Computed values

Task: estimate the PBEsol result for ordered Sn0.25Si0.25Ge0.5 (space group P3m1).
Answer: density of states within about 0.2 eV of the Fermi energy 0.070 states/eV per atom